Computed values

HfRhCuIn (F-43m); r²SCAN; electrons per atom (filled shells, Hf 5d): 3.0; band centre from the Fermi level (filled shells, Hf 5d): -2.71 eV; electrons per atom (filled shells, Rh 4d): 8.4; band centre from the Fermi level (filled shells, Rh 4d): -2.68 eV; electrons per atom (filled shells, Cu 3d): 9.7; band centre from the Fermi level (filled shells, Cu 3d): -3.49 eV
NbTe2I2 (C2/m); r2SCAN+rVV10; electrons per atom (filled shells, Nb 4d): 4.2; band centre from the valence band top (filled shells, Nb 4d): -2.45 eV; electrons per atom (filled shells, Te 5s): 1.8; band centre from the valence band top (filled shells, Te 5s): -11.45 eV; electrons per atom (filled shells, Te 5p): 4.0; band centre from the valence band top (filled shells, Te 5p): -3.25 eV
InRh$_2$Zn (P4/mmm); r²SCAN; electrons per atom (filled shells, Rh 4d): 8.6; band centre from the Fermi level (filled shells, Rh 4d): -2.08 eV; electrons per atom (filled shells, Zn 3d): 10; band centre from the Fermi level (filled shells, Zn 3d): -6.85 eV; electrons per atom (filled shells, In 5s): 1.1; band centre from the Fermi level (filled shells, In 5s): -6.66 eV
Mn3Pd4Sn (I4/mmm); r²SCAN; electrons per atom (filled shells, Sn 5p): 3.0; band centre from the Fermi level (filled shells, Sn 5p): -3.95 eV
InK$_3$O$_8$V$_2$ (P$\bar{3}$m1); r²SCAN; electrons per atom (filled shells, K 3p): 6.0; band centre from the valence band top (filled shells, K 3p): -11.26 eV; electrons per atom (filled shells, In 5s): 0.5; band centre from the valence band top (filled shells, In 5s): -5.21 eV; electrons per atom (filled shells, In 5p): 0.7; band centre from the valence band top (filled shells, In 5p): -3.52 eV
RbTmO2 (R-3m); r²SCAN; electrons per atom (filled shells, Rb 4p): 5.9; band centre from the valence band top (filled shells, Rb 4p): -10.05 eV; electrons per atom (filled shells, Tm 5d): 1.3; band centre from the valence band top (filled shells, Tm 5d): -1.69 eV; electrons per atom (filled shells, O 2p): 5.1; band centre from the valence band top (filled shells, O 2p): -1.13 eV
NbSnV$_4$ (F$\bar{4}$3m); r²SCAN; electrons per atom (filled shells, Nb 4d): 4.5; band centre from the Fermi level (filled shells, Nb 4d): -1.75 eV; electrons per atom (filled shells, V 3d): 4.0; band centre from the Fermi level (filled shells, V 3d): -1.48 eV; electrons per atom (filled shells, Sn 5s): 1.3; band centre from the Fermi level (filled shells, Sn 5s): -8.63 eV
LaPtRh (Imma); r²SCAN; electrons per atom (filled shells, Pt 5d): 8.9; band centre from the Fermi level (filled shells, Pt 5d): -3.67 eV